Computed values

## Sb2AsS2 [#12], neutral interstitial As, 30-site supercell
r²SCAN results
maximum change in position of a host atom: 0.777 angstrom